Computed values

| formula | space group | theory | remark | result |
|---|---|---|---|---|
| Pd<sub>3</sub>NiLa<sub>4</sub> | #25 | DFT (r2SCAN) | - | ρλ figure of merit along the worst transport axis 19.7 ×10⁻¹⁶ Ω m² |
| In<sub>7</sub>Ag<sub>5</sub>Ca | #44 | DFT (r2SCAN) | - | interband part of Im ε(ω) at a photon energy of 0.5 eV 124; interband part of Im ε(ω) at a photon energy of 0.75 eV 87; interband part of Im ε(ω) at a photon energy of 1 eV 72; interband part of Im ε(ω) at a photon energy of 1.25 eV 53; interband part of Im ε(ω) at a photon energy of 1.5 eV 42; interband part of Im ε(ω) at a photon energy of 2 eV 22 |
| SrRh(BO3)2 | R-3 | DFT (r2SCAN) | - | on-site magnetic moment m_Rh 0.51 μ_B; on-site magnetic moment m_O 0.04 μ_B |
| YSc6Se8 | Fm-3m | DFT (r2SCAN) | metallic, and in good metals electrons carry most of the heat | bulk/shear modulus ratio 1.52; longitudinal sound velocity v<sub>L</sub> 5.31 km/s; sound velocity v<sub>T</sub> (shear mode) 3.14 km/s; average sound speed v<sub>avg</sub> 3.48 km/s; Debye temperature θ<sub>D</sub> 371 K; minimum phonon thermal conductivity 0.83 W/(m K) |
| CdPuO4 | Cmmm | r²SCAN+U | - | distance to the convex hull 65 meV atom⁻¹; mass density 8.33 g/cc |
| Sn<sub>3</sub>VLa | #194 | DFT (r2SCAN) | - | mean Bader charge on lanthanum atoms 1.46 e; mean Bader charge on vanadium atoms 0.71 e; mean Bader charge on tin atoms -0.72 e |
| AlGaLi<sub>2</sub>O<sub>4</sub> | #31 | DFT (r2SCAN) | - | a-axis electron effective mass 0.40 m₀; electron effective mass along c 0.45 m₀; effective mass of electrons along the crystallographic b axis 0.49 m₀ |
| La14MgSn | P4/mmm | DFT (r2SCAN) | - | shortest La–Sn bond length 3.62 Å; nearest-neighbour La–La distance 3.64 Å; shortest La–Mg bond length 3.65 Å |